At the B2GP-PLYP-D3(BJ)//ωB97X-D3(BJ) level, the gas-phase dissociative electron attachment e⁻ + HfH(iPr)3 → HfH(iPr)2 + iPr⁻ (remark: not checked against measurements) shows a thermochemical threshold at 0 K of 3.60 eV.

According to r²SCAN-D4//ωB97X-D3(BJ), Si(NH₂)⁻ formation by electron attachment to gas-phase SiCl(NH₂) with loss of a neutral chlorine atom (remark: not checked against measurements; a ground state's spin is unsure) has a thermochemical threshold at 0 K of 4.30 eV.

At the CCSD(T)//ωB97X-D3(BJ) level, the gas-phase dissociative ionization e⁻ + AsH(OMe) → AsH + OCH3⁺ (rearranged) + 2 e⁻ (remark: not checked against measurements) shows a thermochemical threshold at 0 K of 9.93 eV.

At the r²SCAN-D4//ωB97X-D3(BJ) level, the gas-phase dissociative electron attachment e⁻ + Si(CH2Ph)F3 → Si(CH2Ph)F2⁻ + F (remark: not checked against measurements) shows a thermochemical threshold at 0 K of 5.07 eV.

At the r²SCAN-D4//ωB97X-D3(BJ) level, the gas-phase ion-pair formation e⁻ + Ga(NMe2) → Ga⁺ + NMe2⁻ + e⁻ (remark: not checked against measurements) shows a thermochemical threshold at 0 K of 8.74 eV.

According to B2GP-PLYP-D3(BJ)//ωB97X-D3(BJ), the gas-phase dissociative ionization e⁻ + AlMe3(CO) → AlMe2(CO) + CH3⁺ + 2 e⁻ (remark: not checked against measurements) has a thermochemical threshold at 0 K of 12.77 eV.

According to CCSD(T)//ωB97X-D3(BJ), the dissociative (e,2e) reaction of gas-phase NbF₂Cl₂ leading to neutral NbF₂Cl and the Cl⁺ ion (remark: not checked against measurements) has a thermochemical threshold at 0 K of 16.95 eV.

At the ωB97M-V//ωB97X-D3(BJ) level, the gas-phase dissociative ionization e⁻ + Ti(C5Me5)(OMe)2 → Ti(OMe)2 + C5Me5⁺ + 2 e⁻ (remark: not checked against measurements) shows a thermochemical threshold at 0 K of 10.73 eV.